Calculated properties

Q: What does DFT-r2SCAN give for Pt$_{\mathrm{Cu}}^{0}$ (next to 3 Au, 3 Cu and 6 Pt) in monoclinic Au2 Cu4 Pt3 (C2/m, no. 12) (36-atom supercell, elemental reference states)?
A: The defect formation energy is 0.16 eV.

Task: estimate the r²SCAN+D4 result for a neutral Li vacancy in KNaLi2S2 (P4mm) (24-atom cell, from the pure elements).
Answer: defect formation energy 3.48 eV

Q: What does DFT-PBEsol give for a neutral Au vacancy in AuInSn (P63mc) (24-atom cell, from the pure elements)?
A: The defect formation energy is 0.66 eV.

Task: estimate the HSE06+D3(BJ) result for Vac$_{\mathrm{S}}^{0}$ (site 2 of 3) in trigonal ordered Hf$_{0.5}$Zr$_{0.5}$S$_{1.5}$Te$_{0.5}$ (P$\bar{3}$m1, no. 164) (36-atom supercell, elemental reference states) (remark: doubtful: it includes the strain energy of another functional's geometry).
Answer: defect formation energy 4.88 eV